Simulation summary

At the RPBE//r2SCAN+rVV10 level, the reaction SiMe3(NMe2) → SiMe3* + NMe2* (dissociative adsorption) on bare Rh(111) facet (0.99 nm² simulation cell) (remark: not checked against measurements; its electronic state is in doubt; r2SCAN+rVV10's magnetism here may be an artefact) shows a binding energy before reaction (negative if bound) of 0.63 eV and a reaction energy from separated reactants to product of 0.46 eV.

According to ωB97M-V//r2SCAN+rVV10, the reaction BH3(g) + H* → BH2* + H2(g) (exchange with a surface group; the two bonds swap partners) at a surface Si atom on hydrogen-covered silicon (001)-2×1 surface with its in-plane lattice parameter changed by −1.5% (2.29 nm² simulation cell) (remark: not checked against measurements) has a binding energy before reaction (negative if bound) of -0.68 eV, an overall reaction energy, from separated reactants to separated products of 0.12 eV, a reaction energy from separated reactants to adsorbed products, before desorption of 0.09 eV and a desorption energy of the gaseous product of 0.03 eV.

According to rev-vdW-DF2//r2SCAN+rVV10, the etch step F2(g) → F (on a further Ge and a further Ge) + F (on the site's neighbour Ge), with the surface's Ge-Ge parted (the first reaction of F2 near the Ge-Ge dimer bond of (*Ge)2(*GeF)GeF) on Ge(100)-(2×1), with one F on each dimer atom (1.28 nm² cell) (remark: not checked against measurements) has a binding energy of the reactant to the surface (negative if bound) of -0.18 eV and a product energy relative to the separated reactants of -5.40 eV.

At the HSE06-D3(BJ)//r2SCAN+rVV10 with a ωB97M-V cluster correction level, the reaction SiH2Cl2(g) → SiH2Cl* + Cl* (dissociative adsorption; SiH2Cl goes to the Ge atom and Cl to the Si atom) at the two atoms of one dimer (bare Si and bare Ge) on Si0.5Ge0.5(001)-(2×1) with H background coverage around the reaction site, fully strained to Si (−2.0%) (2.36 nm² simulation cell) (remark: not checked against measurements; one random arrangement of the alloy) shows a binding energy before reaction (negative if bound) of -0.53 eV and a reaction energy from separated reactants to product of -2.21 eV.

According to RPBE//r2SCAN+rVV10, the ligand transfer F* + SiHCl(CH3)2 → Cl* + SiHF(CH3)2, which hands Cl to a top Al atom (originally bonded to 5 F) on amorphous AlF3 (1.39 nm² cell) (remark: not checked against measurements; one site of one small amorphous model) has an initial-state adsorption energy E_ads (negative values indicate binding) of -0.21 eV, a net reaction energy including product desorption, relative to the separated reactants of -0.01 eV, a reaction energy from the separated reactants to the adsorbed products, before desorption of 0.29 eV and a product desorption energy of -0.30 eV.

At the RPBE//r2SCAN+rVV10 level, the reaction O-H* + Hf(OiPr)4 → O-Hf(OiPr)3* + iPrOH (first ligand exchange) on silanol-terminated SiO2(101) in the α-cristobalite structure, αOH = 4.9 OH/nm² (single silanols only) (1.63 nm² simulation cell) (remark: not checked against measurements) shows a binding energy before reaction (negative if bound) of 0.46 eV, an overall reaction energy, from separated reactants to separated products of -0.03 eV, a reaction energy from separated reactants to adsorbed products, before desorption of 0.37 eV and a desorption energy of the gaseous product of -0.40 eV.

At the RPBE//r2SCAN+rVV10 level, the reaction N-H* + Ta(NMe2)5 → N-Ta(NMe2)4* + HNMe2 (first ligand exchange) on (0001) surface of β-Si3N4 covered by 6.0 NH2 and 6.0 NH per nm² (1.50 nm² simulation cell) (remark: not checked against measurements) shows a binding energy before reaction (negative if bound) of 0.52 eV, an overall reaction energy, from separated reactants to separated products of 1.05 eV and a reaction energy from separated reactants to adsorbed products, before desorption of 2.94 eV.

According to HSE06-D3(BJ)//r2SCAN+rVV10, the reaction O-H* + SiMe3(NMe2) → O-SiMe3* + HNMe2 (first ligand exchange) on hydroxylated alpha-Al2O3 (0001) surface with 15.3 bridging OH groups per square nanometre (1.37 nm² simulation cell) (remark: not checked against measurements) has a binding energy before reaction (negative if bound) of -0.91 eV and an overall reaction energy, from separated reactants to separated products of -0.66 eV.

According to rev-vdW-DF2//r2SCAN+rVV10, the etch step HF(g) → F (on 3 Cu) + H (on 3 Cu) (HF breaking its H-F bond) on uncovered Cu(111) surface (in-plane supercell area: 0.88 nm2) (remark: not checked against measurements) has an initial-state adsorption energy E_ads (negative values indicate binding) of -0.13 eV and a reaction energy relative to the separated reactants of -0.27 eV.

According to rev-vdW-DF2//r2SCAN+rVV10, the reaction SiH4(g) → SiH3* + H* (dissociative adsorption; SiH3 goes to the C atom and H to the Si atom) at an atom of a step's edge and a top atom bonded to it (bare Si and bare C) on otherwise hydrogen-covered (000-1) face of 4H-SiC with bilayer steps (2.62 nm² simulation cell) (remark: not checked against measurements) has a binding energy before reaction (negative if bound) of -0.33 eV and a reaction energy from separated reactants to product of -2.94 eV.

At the RPBE//r2SCAN+rVV10 level, the ligand transfer F* + TiCl4 → Cl* + TiFCl3, which hands Cl to a top Hf atom (originally bonded to 5 F and 3 O) on fluorinated m-HfO2(-111), F areal density 18.3 × 10¹⁴ cm⁻² (in-plane supercell area: 1.31 nm2) (remark: not checked against measurements; the starting site has a lower form; the surface is metastable, as it has a lower form) shows an initial-state adsorption energy E_ads (negative values indicate binding) of 1.23 eV and a reaction energy from the separated reactants to the adsorbed products, before desorption of 1.56 eV.

According to RPBE//r2SCAN+rVV10, the etch step HBr(g) → Br (on 1 Ga) + H (on 1 O) (HBr splitting its H-Br bond, starting over Ga and O) on fluorinated β-Ga2O3(010), with 2.9 terminal F and 8.7 bridging F per nm² (lateral cell size: 1.37 nm²) (remark: not checked against measurements; the surface is metastable, as it has a lower form) has a binding energy of the reactant to the surface (negative if bound) of -0.02 eV, a product energy relative to the separated reactants of 0.00 eV and an energy of the same dissociation (from the separated reactants to its lowest product found, which may be bonded otherwise than in the equation) of -0.45 eV.